DFT results

* P2ScTi2Zr (100) surface [I4mm], 5.5-Å-thick slab: DFT (LDA) WF 3.72 eV
* B4TiZr (11-20) surface [P6/mmm], 9.3-Å-thick slab: DFT-HSE06 WF 4.20 eV